Computed values

Q: What does SevenNet-0 (machine-learned potential) give for RbIn3I4 (Cmmm)?
A: The shear modulus (VRH average) is 2.85 GPa, the Young's modulus (Voigt–Reuss–Hill average) is 8.02 GPa, the Poisson's ratio from the Hill-averaged bulk and shear moduli is 0.409, the longitudinal sound speed in the polycrystalline material is 2.131 km/s, the vt (polycrystal) is 0.835 km/s and the θD from the mean sound velocity is 77.71 K.

Q: What does HSEsol give for MgIn2S4 (R-3m)?
A: The electron band mass is 0.21 mₑ.

Q: What does DFT-PBEsol give for KIrO2 (P-3m1)?
A: The hole eff. mass (directional harmonic avg.) is 1.697 mₑ, the shear modulus (VRH average) is 50.81 GPa, the Young's modulus (Voigt–Reuss–Hill average) is 133.5 GPa, the C11 is 251.0 GPa and the C12 is 94.39 GPa.

Task: estimate the DFT-HSE06 result for HfSiO4 (F-43m) (-2.4% axial strain in the [110] direction).
Answer: calculated minimum direct energy gap 6.231 eV